DFT results

- MnFe2PtNi2 (space group P4mm), (001) in-plane biaxial strain of +2%: r²SCAN (remark: doubtful) density of states N(E) averaged over approximately EF ± 0.4 eV 0.655 states/eV per atom, maximum local spin moment 3.770 μB